First-principles data

Ti2W5 [Fmmm], -2.25% biaxial strain in the (001) plane
functional: EAM (force field)
E_strain: 25.40 meV per atom
direction-averaged in-plane stress σip (positive for tension): -11.55 GPa

triclinic SnInCuTeSe3 [#1], under uniaxial strain of +2.4% in the [010] direction
functional: PET-OMat-S (machine-learned potential)
E_strain: 1.372 meV per atom
applied uniaxial stress (σ > 0 for tension): 0.636 GPa

orthorhombic Mo3W2Ta3 [#44], (010) in-plane biaxial strain of +0.5%
functional: PET-MAD-S 1.6 (machine-learned potential)
E_strain: 0.735 meV per atom
direction-averaged in-plane stress σip (positive for tension): 1.484 GPa

orthorhombic ZnHgSeTe [#31], under uniaxial strain of +1% in the [100] direction
functional: DFT-r2SCAN
E_strain: 0.389 meV per atom
applied uniaxial stress (σ > 0 for tension): 0.467 GPa

2H-GaCuO2, uniaxial [0001] strain of +2%, laterally clamped
functional: MACE-MPA-0 (machine-learned potential)
E_strain: 5.414 meV per atom
applied uniaxial stress (σ > 0 for tension): 7.401 GPa

orthorhombic Au5Mn [#59], (100) in-plane biaxial strain of -2.4%
functional: DFT-PBEsol
remark: doubtful
E_strain: 4.348 meV per atom

rhombohedral Al4As3Sb [#160], under uniaxial strain of +2% in the [0001] direction
functional: GFN1-xTB (tight binding)
E_strain: 2.633 meV per atom
applied uniaxial stress (σ > 0 for tension): 1.856 GPa

tetragonal Ru2PtNiBa2Ge4 [#115], (001) in-plane biaxial strain of +2.25%
functional: PET-MAD-S 1.6 (machine-learned potential)
E_strain: 7.351 meV per atom
direction-averaged in-plane stress σip (positive for tension): 2.347 GPa

trigonal NbSi2O6 [#162], under uniaxial strain of +0.75% in the [0001] direction
functional: PET-MAD-S 1.6 (machine-learned potential)
E_strain: 0.530 meV per atom
applied uniaxial stress (σ > 0 for tension): 2.386 GPa

rhombohedral InAlGa4N6 [#146], (11-20) in-plane biaxial strain of +1%
functional: DFT-r2SCAN
E_strain: 2.586 meV per atom
direction-averaged in-plane stress σip (positive for tension): 3.633 GPa

orthorhombic CIF3 [#36], (010) in-plane biaxial strain of -1.5%
functional: PBEsol+D3
E_strain: 0.552 meV per atom
direction-averaged in-plane stress σip (positive for tension): -0.360 GPa

Pd8TeS [P-4], +3% shear strain between [110] and [001]
functional: PET-OMAD-S (machine-learned potential)
E_strain: 1.553 meV per atom
τ_shear: 1.025 GPa

monoclinic Ti2KCsO12I2 [#5], (001) in-plane biaxial strain of +2.4%
functional: DFT-PBEsol
E_strain: 3.449 meV per atom
direction-averaged in-plane stress σip (positive for tension): 1.470 GPa

orthorhombic Al2Ni2PtCu [#38], under uniaxial strain of -1.6% in the [001] direction
functional: PET-OMat-S (machine-learned potential)
E_strain: 1.178 meV per atom
applied uniaxial stress (σ > 0 for tension): -1.754 GPa

orthorhombic SnGeSi8 [#44], under uniaxial strain of -1% in the [001] direction
functional: DFT-PBEsol
E_strain: 0.714 meV per atom
applied uniaxial stress (σ > 0 for tension): -1.032 GPa

monoclinic GaAl2Ir3Sr3Ba3 [#8], under uniaxial strain of -1.6% in the [010] direction
functional: MACE-MPA-0 (machine-learned potential)
E_strain: 0.908 meV per atom
applied uniaxial stress (σ > 0 for tension): -0.509 GPa

MnFe4Al3 [P4/mmm], +1% uniaxial strain along [001]
functional: PET-OMat-S (machine-learned potential)
E_strain: 0.495 meV per atom
applied uniaxial stress (σ > 0 for tension): 1.409 GPa

monoclinic Sn4Ni3 [#12], under uniaxial strain of -3.6% in the [100] direction
functional: DFT-r2SCAN
E_strain: 11.94 meV per atom
applied uniaxial stress (σ > 0 for tension): -5.869 GPa

monoclinic AlGa2InAs4 [#6], under uniaxial strain of -0.75% in the [100] direction
functional: PET-OMat-S (machine-learned potential)
E_strain: 0.401 meV per atom
applied uniaxial stress (σ > 0 for tension): -0.665 GPa

SrAg2GeS2Se2 [P1], -1% biaxial strain in the (010) plane
functional: DFT-PBEsol
E_strain: 0.830 meV per atom
direction-averaged in-plane stress σip (positive for tension): -0.540 GPa

tetragonal SnCd2Pb2S5 [#107], (110) in-plane biaxial strain of -0.5%
functional: DFT-r2SCAN
E_strain: 0.575 meV per atom
direction-averaged in-plane stress σip (positive for tension): -0.614 GPa

nevskite (BiSe) [#164], under +4.5% shear between [11-20] and [0001]
functional: GFN1-xTB (tight binding)
E_strain: 5.015 meV per atom
τ_shear: 1.215 GPa

beta-Li3PO4, under uniaxial strain of -1% in the [100] direction
functional: PET-OMat-S (machine-learned potential)
E_strain: 0.306 meV per atom
applied uniaxial stress (σ > 0 for tension): -1.016 GPa

ZrTa2Fe3 [P4/mmm], +2.4% biaxial strain in the (001) plane, other dimensions held
functional: PET-OMat-S (machine-learned potential)
E_strain: 21.56 meV per atom
direction-averaged in-plane stress σip (positive for tension): 9.313 GPa

tetragonal Bi2O2Se [#139], under +2.25% shear between [001] and [100]
functional: DFT-PBEsol
E_strain: 0.576 meV per atom
τ_shear: 0.445 GPa

tetragonal Pd3Sc2Y [#123], +1.6% biaxial strain parallel to (001), zero out-of-plane strain
functional: PET-MAD-S 1.6 (machine-learned potential)
E_strain: 5.904 meV per atom
direction-averaged in-plane stress σip (positive for tension): 2.996 GPa

trigonal TaSiGe [#151], uniaxial [0001] strain of -2.4%, laterally clamped
functional: PET-OMAD-S (machine-learned potential)
E_strain: 10.67 meV per atom
applied uniaxial stress (σ > 0 for tension): -9.823 GPa

wolframite-type WFeO4, (001) in-plane biaxial strain of +2.25%
functional: MACE-MPA-0 (machine-learned potential)
E_strain: 6.923 meV per atom
direction-averaged in-plane stress σip (positive for tension): 3.986 GPa

InBi4Se7 [P-3m1], +1% biaxial strain in the (0001) plane
functional: GFN1-xTB (tight binding)
E_strain: 0.840 meV per atom
direction-averaged in-plane stress σip (positive for tension): 0.662 GPa

monoclinic MoW3Se4Te4 [#8], uniaxial [100] strain of +2%, laterally clamped
functional: MACE-MPA-0+D3(BJ) (machine-learned potential)
E_strain: 1.717 meV per atom
applied uniaxial stress (σ > 0 for tension): 1.162 GPa

tetragonal Ir3Si [#140], (110) in-plane biaxial strain of -2%
functional: DFT-r2SCAN
E_strain: 21.28 meV per atom
direction-averaged in-plane stress σip (positive for tension): -12.52 GPa

1T-PtS2 [#164], under +1.12% shear between [1-100] and [0001]
functional: rVV10
E_strain: 0.202 meV per atom
τ_shear: 0.300 GPa